Computed values

non-crystalline In–Ga–Zn oxide with [In]:[Ga]:[Zn] = 1:4:1, O atom (bonded to 2 Ga and 1 Zn; 1.67 Å from the defect) at an O vacancy (charge +2; the missing O was bonded to 2 Ga and 1 Zn; nearest metals Ga at 1.9 Å, Zn at 2.1 Å, Ga at 2.6 Å, Ga at 3.4 Å and Ga at 3.4 Å) by r²SCAN (remark: such values missed their lab check; a learned potential made the glass; includes a lasting rearrangement of the glass) -> nuclear quadrupole coupling constant C_Q of ¹⁷O 6.66 MHz, EFG asymmetry parameter η 0.46
HfSiO4 (I41/amd), interstitial Ni, in the lowest form on its migration path by GGA-PBEsol (remark: not checked against measurements) -> P_min (q = 0), lowest principal value of the elastic dipole tensor P_ij (P > 0 for expansion) 5.4 eV, intermediate principal elastic dipole component, charge 0 (sign convention: positive = expansive) 11.1 eV, largest principal value of the elastic dipole tensor in charge state 0 (positive for lattice expansion) 11.1 eV
NiCp(NO) adsorbed on Al/Ni-terminated NiAl(110) precovered with 22.4 Ni per nm², 0.94 nm² cell by rev-vdW-DF2 (remark: the surface itself rearranges; the layer rearranges into a higher form than its reference, and a lower one may exist; an adsorbed state may be short-lived) -> N-O bond length of the adsorbed species 1.20 Å
monoclinic gallia, Mg_Ga-N_O associate, charge +3, spin 1/2, on the O site with 3 Ga at a mean 1.91 Å and the Ga site with 6 O at a mean 2.00 Å, about C1 symmetry, nucleus: Ga with 4 O at 1.79 to 2.03 Å, 2.76 Å from the atom with the most spin by r2SCAN on HSE06 geometries (remark: the isotropic part lacks core polarization; in a test radical the isotropic part was over 25% off the all-electron value) -> gallium-69 contact hyperfine constant 52.2 MHz, ⁶⁹Ga anisotropic hyperfine parameter b (A∥ = a + 2b) 5.96 MHz
an O vacancy near the interface of SiO2 on the polar faces of Al0.25Ga0.75N, 5.9 Å into the amorphous SiO2 from interface 1, the metal face, (0001), of Al0.25Ga0.75N against SiO2, total charge 0, reaction: among the atoms of Si-Si + H2, a step that breaks H-H and forms Si-H and Si-H by RPBE (remark: one path at one site in one model; may include a change elsewhere in the stack; the reactants have a lower arrangement; not checked against measurements) -> relative energy of the initial state (zero: separated neutral site and H2 gas molecule) 0.58 eV
MgO (Fm-3m), Li on Mg's site next to interstitial H, charge 0, atom: Li with 1 H at 1.74 Å and 5 O at 1.85 to 2.31 Å, part of the defect by r²SCAN -> QTAIM atomic charge of Li in the ground state 0.84 e
theta-aluminium oxide (#12), point defect N_O, O site with Al coordination number 3 and average bond distance 1.83 Å, supercell moment 1 μB for charge +2, 0 μB for charge +1, metastable atomic arrangement for charge +1 by HISS (remark: such values missed their lab check) -> E_rel (q = +2, from the q = +1 geometry) 2.21 eV, Huang-Rhys parameter for charge state +2, from the relaxed geometry of charge state +1 43, ħω_eff, charge state q = +2, along the +2/+1 configuration coordinate 46 meV, E_rel (q = +1, from the q = +2 geometry) 1.86 eV, Huang-Rhys parameter for charge state +1, from the relaxed geometry of charge state +2 39, ħω_eff, charge state q = +1, along the +2/+1 configuration coordinate 42 meV
unfunctionalized GaN(10-10), ordered monolayer of the amine C10H6F17N (R-NH2 → RNH2*, R = 1H,1H,2H,2H-perfluorodecyl), coverage 2.43 molecules nm⁻², 2 per surface cell by rev-vdW-DF2 (remark: not checked against measurements; protons moved, so the layer isn't quite the equation's product) -> monolayer formation energy per molecule from the uncoated substrate and the vapor (negative values favorable) -2.79 eV, monolayer formation energy per unit area from the uncoated surface and the gas (negative if favourable) -6.8 eV/nm²
amorphous ternary oxide containing indium and gallium in a mole ratio of 2 to 1, O atom (bonded to 4 In; 3.46 Å from the defect) at interstitial H (charge -1; as a hydroxyl; nearest metals In at 2.4 Å, Ga at 2.4 Å, In at 2.6 Å, In at 2.6 Å and In at 3.1 Å) by HSE06 on r2SCAN geometries (remark: such values missed their lab check; a learned potential made the glass; metals trap two of the electrons, and in HSE06 such forms are almost never as stable as charge +1; includes a lasting rearrangement of the glass) -> nuclear quadrupole coupling constant C_Q of ¹⁷O 3.30 MHz
amorphous ternary oxide containing indium and zinc in a mole ratio of 2 to 1, In atom (bonded to 6 O at 2.10 to 2.30 Å) (the lower in coupling of 2 such), non-defective cell, melt-quench realization 3 by HSE06 on r2SCAN geometries (remark: such values missed their lab check, which had only other elements; a learned potential made the glass) -> ¹¹⁵In quadrupolar coupling constant C_Q 144 MHz
fluorinated rutile SnO2(110), with 9.3 F per nm², ligand transfer F* + Hhfac → hfac* + HF, which hands hfac to a top Sn atom (originally bonded to 5 O and 1 F), 1.29 nm² cell by rev-vdW-DF2//r2SCAN+rVV10 (remark: not checked against measurements; sensitive to the slab's thickness) -> adsorption energy E_ads prior to reaction, with negative values for exothermic adsorption -0.46 eV, reaction energy before product desorption, relative to the separated reactants 0.27 eV, E_rxn for the most stable form of the surface found, isolated reactants to isolated products 0.42 eV
amorphous Ga-Zn oxide (Ga:Zn = 1:2), O atom (bonded to 1 Ga and 2 Zn; 3.36 Å from the defect) at an O vacancy holding one H (charge +1; as H on metal; the missing O was bonded to 3 Ga; nearest metals Ga at 1.8 Å, Ga at 1.9 Å, Ga at 2.5 Å, Zn at 3.4 Å and Zn at 3.6 Å) by LAK on r2SCAN geometries (remark: such values missed their lab check; a learned potential made the glass; includes a lasting rearrangement of the glass) -> nuclear quadrupole coupling constant C_Q of ¹⁷O 4.61 MHz
transition state of the gas-phase ligand exchange Ir(hfac)(CO)2 + BH3 → IrH(CO)2 + BH2OC(CF3)(CHC(CF3)(O)), singlet path, step 1 of 2; hfac: hexafluoroacetylacetonate by ωB97X-D3(BJ) -> length of the Ir–O bond that is cleaved in the reaction 2.10 Å, MBO of the Ir–O bond that breaks in the reaction 0.63, length of the B–H bond that is cleaved in the reaction 1.23 Å, MBO of the B–H bond that breaks in the reaction 0.89, Ir–H separation for the bond created by the reaction 2.25 Å, Mayer bond order of the new Ir–H bond made by the reaction 0.07
outward oxygen transport at the WSi2(112) surface (tetragonal phase, Si termination), O areal density 1.2 nm⁻², from the energetically preferred site 2.15–4.3 Å below the surface to that in the top 2.15 Å by rev-vdW-DF2 (remark: not checked against measurements; not the effective barrier, as the route passes a lower minimum that would trap the atom) -> saddle-point energy relative to the initial site, ZPE not included 0.32 eV
4H-carborundum, Sc_Si-O_i associate, 4H polytype, charge +1, spin 1, on the quasi-cubic site of Si, about C1 symmetry, nucleus: Si with 4 C at 1.85 to 1.88 Å, 3.76 Å from the atom with the most spin by HSE (remark: the ground state is unsure; the isotropic part lacks core polarization) -> isotropic ²⁹Si hyperfine parameter A_iso 13.2 MHz, silicon-29 dipolar hyperfine coupling constant (A∥ − A_iso)/2 -0.53 MHz
interfacial Ta at coincident Ru(0001)/w-AlN(000-1) (N-terminated), solute coverage 1 atom per 0.76 nm², 4:3 coincidence cell, 30° rotation, AlN strained 0.5% and 0.5% by GGA-PBEsol (remark: the same calculation in r2SCAN missed its lab check; an idealized interface, with no sites tried inside the AlN; includes a transfer of charge that parted faces wouldn't have) -> Rice-Wang change in cleavage work per impurity atom (negative when embrittling), impurity left on the AlN side of the cleaved interface -2.38 eV
the reaction SiH3Cl* → SiH2Cl* + H* on Co/Si-terminated CoSi(100) precovered with 2.6 acac per nm², 1.56 nm² cell, acac: acetylacetonate by RPBE//rev-vdW-DF2 (remark: the barrier may be too high, as the path starts above the reactants' lowest state) -> reverse barrier height, E_b,rev, from products at infinite separation on the surface 1.02 eV, transition-state energy relative to the gas-phase reactant 0.92 eV
amorphous InGaZnO4 cooled from the melt at 270 K/ps, O atom (neighbours Zn at 1.87 Å (which has 3 O), Ga at 1.94 Å (5 O), In at 2.18 Å (6 O), Ga at 2.20 Å (5 O); 2.79 Å from the defect) at an O vacancy (charge +2; the missing O was bonded to 1 Ga and 2 Zn; nearest metals Zn at 2.2 Å, Zn at 2.4 Å, Ga at 2.5 Å, Ga at 2.7 Å and Ga at 2.7 Å), 1 eV broadening applied, energy calibrant: measured ZnO peak by r2SCAN with a full core hole (remark: not checked against measurements; a learned potential made the glass; includes a lasting rearrangement of the glass) -> peak absorption cross section at the oxygen K edge (1st peak out of 2) 1.30 Mb, O K-edge XANES peak height (absolute cross section, 2nd of 2 peaks) 0.53 Mb
non-crystalline In–Ga–Zn oxide with [In]:[Ga]:[Zn] = 3:1:2, metal atom (of those within 4 Å) whose 1s level changes most at interstitial H (charge +1) by r2SCAN ΔSCF (remark: not checked against measurements; a learned potential made the glass; without the cell's charged background, about 0.2 eV higher per unit of positive charge; some sites aren't minima in HSE06; some sites include a lasting rearrangement of the glass) -> average Ga 2p chemical shift at 7 gallium sites from the mean gallium binding energy in the defect-free film -0.01 eV, minimum Ga 2p core-level binding-energy shift over 7 Ga sites (relative to the Ga mean in the defect-free film) -0.48 eV, Ga 2p chemical shift with respect to the average Ga 2p binding energy in the defect-free film, highest of 7 sites where that atom is gallium 0.56 eV, avg. ΔBE(Ga 2p) (4 sites bonded to 4 O, vs. mean Ga BE of the defect-free film) 0.01 eV, avg. ΔBE(Ga 2p) (3 sites bonded to 5 O, vs. mean Ga BE of the defect-free film) -0.04 eV, average In 3d chemical shift at 11 indium sites from the mean indium binding energy in the defect-free film 0.14 eV
zirconium(IV) silicate (ZrSiO4) (#141), point defect Sb_i, most stable configuration on the diffusion path by GGA-PBEsol (remark: not checked against measurements) -> lowest principal value of the elastic dipole tensor for q = +3, E_F = E_VBM (positive = expansive) 21.5 eV, second-largest principal value of the elastic dipole tensor P_ij at q = +3 with the Fermi level at the valence band edge (positive sign for expansion) 31.5 eV, largest principal elastic dipole component, q = +3, Fermi level referenced to and set at the VBM (positive sign for lattice dilation) 39.3 eV
Pd/Au(111) (single adatom, B step, triangular microfacet) by RPBE (remark: the same calculation in r2SCAN+rVV10 missed its lab check on metal adatoms) -> atomic adsorption energy at the ascending step edge, relative to the free atom (negative if bound) -2.680 eV
Ni_Si in tetragonal MoSi2(110) (Mo/Si termination, site depth 4.5 Å) by rev-vdW-DF2 -> Ni z-coordinate relative to the top atoms of the clean slab (positive towards vacuum) -4.56 Å, off-center displacement of Ni 0.08 Å, nearest Ni–Si separation 2.46 Å, nearest Ni–Mo separation 2.66 Å, QTAIM charge of Ni -0.31 e, maximum displacement of the host atoms 0.14 Å
an intermediate of the gas-phase protolysis PtF6 + HCl → PtClF5 + HF, triplet, whose only reacting bonds are the old Pt-F and the new H-F by r2SCAN-D4//ωB97X-D3(BJ) (remark: not checked against measurements; strong spin-orbit coupling is left out) -> enthalpy relative to the separated reactants at 298 K -23.2 kJ mol⁻¹
HfZrO4 (Pc), La on Zr's site next to Sc on Hf's site, polar orthorhombic phase, Hf and Zr in alternate (001) planes, charge -1, spin 1/2, about C1 symmetry, nucleus: Hf with 7 O at 2.03 to 2.26 Å, 3.98 Å from the atom with the most spin by r2SCAN on HSE06 geometries (remark: this charge is never the stable one) -> spin density integrated over the atom's Voronoi cell 0.006 electrons
TiSi-on-TiSi(210) thermal ALD (Si-terminated surface, b < c < a) with TiI4 in the first half-cycle and SiH3Cl in the second, doses: 10 Pa for 2 s then 100 Pa for 10 s, with 5 s purges by a mean-field microkinetic model on r2SCAN+rVV10//rev-vdW-DF2 (worse than guessing on published processes) (remark: this model missed its lab check; some by-products' volatility is assumed; no growth of TiSi; that may be false, as this functional puts deposition too far uphill) -> net per-cycle Si growth at 400 °C 0.00 atoms/nm², net per-cycle Ti growth at 400 °C 0.00 atoms/nm²
Zr_Si defect near the orthorhombic Hf0.5Zr0.5O2(100)/amorphous SiO2 interface, 4-coordinated site (all O) in amorphous SiO2, 1.5 Å away from interface 1 by HSE (remark: one site in one model; this method missed its lab check) -> vertical transition level ε_v(-1 → 0) above the orthorhombic Hf0.5Zr0.5O2 valence band maximum 4.35 eV, Franck-Condon shift in the final state of the -1 → 0 charge transition 1.01 eV, ΔQ (0/-1) 2.6 amu^½ Å
Hf0.5Zr0.5O2 (Pca2₁) doped with Ti at 12.5% of the cation sublattice, (111) film with ε_xx = ε_yy = +2% in the film plane, one Hf14Zr14Ti4O64 SQS supercell, all polar units switched together via the tetragonal phase by DFT-LDA (remark: not checked against measurements) -> switching barrier E_b 40.1 meV per formula unit, end-point energy difference of the switching path (final minus initial) at fixed dopant arrangement 4.6 meV per formula unit, spontaneous polarization P_s (half the switched charge along c) 50.1 μC cm⁻²
β-Si3N4(0001) with 6.0 NH2 and 6.0 NH per nm², reaction N-H* + FeCp2 → N-Fe(C5H5)* + CpH (first ligand exchange), 1.50 nm² cell by RPBE//r2SCAN+rVV10 (remark: not checked against measurements) -> E_ads of the unreacted molecule (negative = bound) 0.24 eV, net reaction energy including product desorption, from separated reactants to separated products 2.32 eV, reaction energy from separated reactants to separated products, best site found 2.46 eV, reaction energy ΔE, separated reactants → adsorbed products (before desorption) 2.54 eV, energy of desorption of the gaseous product -0.21 eV
H-terminated Ge(100)-(2×1) with one H per dimer atom, reaction Ge-H* + SiH3(NiPr2) → Ge-NiPr2* + SiH4 (ligand's swap with surface hydrogen), in-plane supercell area 1.28 nm² by transition-state theory on ωB97M-V//r2SCAN+rVV10 (remark: not checked against measurements) -> log10 of the rate coefficient in s⁻¹ for crossing the barrier out of the adsorbed state at 100 °C -12.2, log10 of the rate coefficient in s⁻¹ for crossing the barrier out of the adsorbed state at 200 °C -7.1, log10 of the rate coefficient in s⁻¹ for crossing the barrier out of the adsorbed state at 300 °C -3.7, log10 of the rate coefficient in s⁻¹ for crossing the barrier out of the adsorbed state at 400 °C -1.4
ZrF4 in amorphous form, ligand transfer F* + SiHCl(CH3)2 → Cl* + SiHF(CH3)2, which hands Cl to a top Zr atom (originally bonded to 6 F), 1.39 nm² slab cell by r2SCAN+rVV10 (remark: this method missed its lab check on barriers; one site of one small amorphous model) -> E(TS) − E(adsorbed state) 0.74 eV, transition state energy with respect to the separated reactants 0.01 eV, activation energy of the reverse reaction, measured from the adsorbed products 0.89 eV, overall barrier including desorption (largest rise from any state to a later one) 0.75 eV
the reaction Mo(NH2)(PF3)4* → Mo(NH2)(PF3)3* + PF3* on Mo/N-terminated β-Mo2N(001) by harmonic transition-state theory on rev-vdW-DF2 (remark: this method missed its lab check on barriers; only an estimate, as no saddle converged) -> log10 k_f(200 °C) in s⁻¹ 12.1, log10 k_f(300 °C) in s⁻¹ 12.2, log10 k_f(400 °C) in s⁻¹ 12.3, log10 of the site-normalized backward rate constant in s⁻¹ at unit coverages, 300 °C 3.1
HCHO* → CH2* + O* on acac-precovered Ru(0001) (2.5 acac/nm²), 1.59 nm² cell, acac: acetylacetonate by rev-vdW-DF2 (remark: this method missed its lab check on clean surfaces' barriers; the barrier may be too high, as the path starts above the reactants' lowest state; the clean surface's cell may differ in width) -> change in apparent activation energy relative to the clean surface, both measured from the gas phase 0.16 eV